Simulation summary

We ran PW91 on orthorhombic AlGaInN3 (Cmc2_1, #36) (+1.5% biaxial strain in the (010) plane) and found that its effective mass of electrons is 0.17 m0.
When orthorhombic In2CaSe4 (Aem2, #39) is calculated with DFT (PBE), the effective mass of electrons is 0.20 m0.
We ran DFT (r2SCAN) on rhombohedral Al2BiYO6 (R32, #155) and found that its effective mass of electrons is 0.38 m0.
When insoluble anhydrite (anhydrous calcium sulfate) (-0.8% biaxial strain in the (001) plane) is calculated with AM05, the effective mass of electrons is 0.53 m0.
We ran WC on monoclinic ZrSi2O6 (C2, #5) and found that its effective mass of electrons is 0.62 m0.
We ran DFT (PBE) on orthorhombic ordered Zr0.75Ti0.25S2 (Amm2, #38) and found that its effective mass of electrons is 0.21 m0.
We ran DFT (PBE) on monoclinic ZnPtSe2 (C2/m, #12) (remark: doubtful: the gap is so narrow that the bands may be inverted) and found that its effective mass of electrons is 0.37 m0.
When K3VO4 (I-42m) is calculated with DFT (PBE) (remark: doubtful), the effective mass of electrons is 0.90 m0.
When monoclinic cuprous tetrachloroaluminate (CuAlCl4) (P2/m, #10) is calculated with DFT (LDA), the effective mass of electrons is 0.43 m0.
We ran DFT (PBEsol) on hexagonal ordered Ge1.5Si1.5N4 (P-6, #174) and found that its effective mass of electrons is 0.37 m0.
When hexagonal tungsten(IV) sulfide (WS2) (P6_3/mmc, #194) (+2.4% uniaxial strain along [11-20], other dimensions held) is calculated with GFN1-xTB (tight binding), the effective mass of electrons is 0.56 m0.
We ran DFT (PBE) on tetragonal NbRb3O8 (I-42m, #121) and found that its effective mass of electrons is 2.25 m0.
We ran rSCAN on monoclinic CdPb3Se4 (C2/m, #12) (+1.5% biaxial strain in the (100) plane) and found that its effective mass of electrons is 0.21 m0.
When InAl3O6 (Pm) is calculated with DFT (PBE), the effective mass of electrons is 0.33 m0.
When trigonal ordered Ga0.5Al0.5N (P3m1, #156) (+2.4% biaxial strain in the (0001) plane) is calculated with DFT (PBEsol), the effective mass of electrons is 0.23 m0.
When orthorhombic ordered W0.75Mo0.25Se2 (Imm2, #44) (+3% uniaxial strain along [001]) is calculated with GFN1-xTB (tight binding), the effective mass of electrons is 0.86 m0.
When a sheet of CuSbBr4 is calculated with PW91, the effective mass of electrons is 0.36 m0.
We ran DFT (LDA) on orthorhombic SnZrSrBaO6 (Pmmm, #47) and found that its effective mass of electrons is 0.41 m0.
When monoclinic BiSb3Se4Te2 (Pm, #6) is calculated with TPSS, the effective mass of electrons is 0.12 m0.
We ran rSCAN on tetragonal AuBS2 (I-42d, #122) and found that its effective mass of electrons is 0.22 m0.
When Mo4Se7Te (Cm) (+2% uniaxial strain along [001]) is calculated with rev-vdW-DF2 (remark: doubtful), the effective mass of electrons is 0.61 m0.
When Cd8SSe7 (Pm) (+6.75% shear strain between [100] and [001]) is calculated with DFT (PBE), the effective mass of electrons is 0.08 m0.
We ran DFT (PBE) on Cd3Hg2ZnTe6 (P3m1) and found that its effective mass of electrons is 0.03 m0.
When tetragonal PbCdO2 (P4mm, #99) (at 1 GPa) is calculated with rev-vdW-DF2, the effective mass of electrons is 0.65 m0.
We ran DFT (PBEsol) on monoclinic Hf3Si3N8 (C2, #5) and found that its effective mass of electrons is 0.62 m0.
When cubic NbTaLi2O6 (Fm-3m, #225) (at 5 GPa) is calculated with DFT (PBEsol) (remark: doubtful), the effective mass of electrons is 0.39 m0.
When orthorhombic Ti2LaKO6 (Amm2, #38) is calculated with DFT (PBEsol), the effective mass of electrons is 0.97 m0.
We ran r2SCAN+D3(BJ) on monoclinic Zn2CdMgO4 (Pm, #6) (+1.5% shear strain between [100] and [010]) and found that its effective mass of electrons is 0.22 m0.
When alpha-stannous selenide (+2.4% biaxial strain in the (100) plane, other dimensions held) is calculated with rev-vdW-DF2, the effective mass of electrons is 0.19 m0.
We ran mBJ on rhombohedral Cu3TeS3Cl (R3m, #160) and found that its effective mass of electrons is 0.84 m0.
When cubic sodium yttrium bromide (Na3YBr6) (Fm-3m, #225) is calculated with DFT (r2SCAN), the effective mass of electrons is 0.44 m0.
When monoclinic ZnMgGe2O4 (Cm, #8) is calculated with DFT (r2SCAN) (remark: doubtful), the effective mass of electrons is 0.79 m0.